Q: What does PET-MAD-S 1.6 (machine-learned potential) give for In2GaNAs2 (I-4m2)?
A: The heat of formation is -0.18 eV atom⁻¹.

Task: estimate the LDA result for HgMg3Te4 (Amm2).
Answer: heat of formation -0.66 eV atom⁻¹

Task: estimate the LDA result for AuSb (P6_3/mmc).
Answer: heat of formation -0.06 eV atom⁻¹

Q: What does r²SCAN give for ZrSi2C3 (Imm2)?
A: The heat of formation is -0.18 eV atom⁻¹.

Task: estimate the OFR2 result for VMoN2 (Pnnm) (remark: doubtful: it includes the strain energy of another functional's geometry).
Answer: heat of formation -0.96 eV atom⁻¹

Task: estimate the optB86b-vdW result for BaPtSi3 (I4mm).
Answer: heat of formation -0.66 eV atom⁻¹

Task: estimate the r²SCAN result for InAu2Sb (Pm).
Answer: heat of formation -0.13 eV atom⁻¹

Task: estimate the vdW-DF-cx result for ZrSn2Se6 (R-3) (remark: doubtful: it includes the strain energy of another functional's geometry).
Answer: heat of formation -0.66 eV atom⁻¹

Q: What does optB88-vdW give for Zr3S2Se4 (P3m1) (remark: doubtful: it includes the strain energy of another functional's geometry)?
A: The heat of formation is -1.53 eV atom⁻¹.

Task: estimate the HSE06 result for Nb2CoAl8 (P4/mmm) (remark: doubtful: it includes the strain energy of another functional's geometry).
Answer: heat of formation -0.34 eV atom⁻¹

Q: What does PBEsol give for Ta2AuAl (Cmm2)?
A: The heat of formation is -0.18 eV atom⁻¹.

Q: What does PBEsol give for BaLa2Cd (P4mm)?
A: The heat of formation is -0.10 eV atom⁻¹.